First-principles data

1. LiCa4B3N6 in #229: r2SCAN meta-GGA (remark: doubtful: two programs disagree under PBEsol) static dielectric constant 13.5
2. Sr2MoWO8 in I-4: DFT (PBEsol) (remark: doubtful) effective mass of electrons 3.38 m₀
3. Mg2Ga2O5 in #160: SCAN calculated lowest direct band-gap energy E_dir 3.107 eV
4. Cs2SeCl4Br2 in I4/mmm: DFT (PBEsol) calculated lowest direct band-gap energy E_dir 2.487 eV